## TaFeTe3 (space group P21/m, #11)
rev-vdW-DF2 results
net moment: 0.4 μB/atom

## UOS (space group P4/nmm), P substituting for S, 1 in 8
HSE results
net spin moment of the cell: 15 μB
largest spin moment on one atom: 1.687 μB

## AuNi8La3 (space group Cm, #8), neutral Va_La center (next to 3 Au, 1 La and 12 Ni), 36 atoms per supercell
r²SCAN results
remark: doubtful: a label or description may not fit the structure that was computed
density of states within about 0.4 eV of the Fermi level: 0.787 states/eV per atom

## Cu6Ni6La (space group C2/m, #12), neutral Va_Cu center (site 2 of 3), relative to the pure elements, supercell of 26 atoms
GGA-PBEsol results
defect formation energy: 1.3 eV

## L12 TiPd3 (space group Pm-3m), Li substituting for Pd, 1 in 24
DFT-LDA results
density of states within about 0.4 eV of the Fermi level: 1.047 states/eV per atom

## NbTa2SbO10 (space group Cm, #8), neutral Va_O center (site 5 of 8), 28 atoms per supercell
r²SCAN results
computed widest gap near the Fermi level: 2.653 eV
computed gap between filled and empty levels: 2.653 eV

## AuKC2 (space group P42/mmc, #131)
DD-RSH-CAM results
computed band gap: 4.3 eV

## AlTe (space group Fm-3m, #225)
HSEsol results
density of states within about 0.4 eV of the Fermi level: 0.308 states/eV per atom

## CuLuSrSe3 (space group Cmcm, #63), P_Se center (5-fold site), substitution level 1/18
HSE results
remark: doubtful: the run may have ended in a false, metastable or unconverged electronic or spin state
substitution energy: 2.7 eV

## SnGeSe4 (space group Pc, #7), neutral Se_Sn center, relative to the pure elements, supercell of 36 atoms
r²SCAN results
defect formation energy: 2.7 eV

## NiPtBa6 (space group P-31c, #163), Pd_Pt center, substitution level 1/4
GGA-PBEsol results
substitution energy: 0.7 eV

## CoMgF5 (space group C2/c, #15), Au_Mg center, substitution level 1/8
HSE results
remark: not the ground state; doubtful: the run may have ended in a false, metastable or unconverged electronic or spin state
computed widest gap near the Fermi level: 1.679 eV
computed gap between filled and empty levels: 1.679 eV
net spin moment of the cell: 27 μB
largest spin moment on one atom: 3.329 μB

## GaIn2N3 (space group R3, #146), neutral Va_In center (site 1 of 2), 24 atoms per supercell
HSE results
computed gap between filled and empty levels: 0.075 eV
net spin moment of the cell: 3 μB
largest spin moment on one atom: 0.550 μB

## Bi2PtRbCs (space group Cmcm, #63)
GGA-PBEsol results
mean electron mass: 0.16 m_e

## H2MnPCO6 (space group C2/m), As substituting for P, 1 in 4
PBEsol+DMFT results
largest lasting moment of a d shell in the paramagnet: 4.873 μB
largest instantaneous moment of a d shell: 4.886 μB

## Ga3InAsSb3 (space group R3m, #160), (11-20) facet, 4.3 Å thin film
DFT-LDA results
electron affinity: 3.9 eV

## ZrHf3S6Se2 (space group Pm, #6), neutral Va_Hf center (site 3 of 3), 24 atoms per supercell
rev-vdW-DF2 results
computed widest gap near the Fermi level: 0.900 eV
computed gap between filled and empty levels: 0.900 eV

## AlOCl (space group Pca21), sheet, 2 layers
DFT-LDA results
computed smallest direct gap: 4.004 eV

## SnTiHfS6 (space group R3, #146), 2D sheet, number of layers: 2
rVV10 results
remark: doubtful: the cells may differ in a second way, such as a distortion that only some of them made, so their differences needn't come from the stated change
electron affinity: 6.1 eV

## Cr2MnZnF8 (space group C2/m)
r2SCAN+rVV10 results
remark: not the ground state
largest spin moment on one atom: 4.386 μB

## CuSnBi (space group F-43m), neutral Bi-on-Sn antisite, 24-atom cell
HSE results
computed gap between filled and empty levels: 0.000 eV

## SnCdGe2O6 (space group C2/c, #15), (010) facet, 10.0 Å thin film
r²SCAN results
remark: doubtful: it includes the strain energy of another functional's geometry
surface energy: 0.5 J/m2

## AgRbF2 (space group R-3m, #166), (11-20) facet, 12.3 Å thin film
HSE results
computed smallest direct gap: 4.159 eV

## 2H-NbSe2 (space group P63/mmc, #194), Sb_Nb center, substitution level 1/8
rVV10 results
density of states within about 0.4 eV of the Fermi level: 0.679 states/eV per atom